DFT results

According to r2SCAN, SrPr2Si2S8 (space group Cc, No. 9) has a ΔEf of -1.73 eV per atom.
At the r2SCANh level, AgHg2GaSe4 (space group I-42m, No. 121) shows a ΔEf of -0.44 eV per atom.
At the r2SCAN level, Sr6Ni (space group Cmcm, No. 63) shows a ΔEf of 0.00 eV per atom.
According to r2SCAN, BaTi2O5 (space group Pnma) has a ΔEf of -3.39 eV per atom.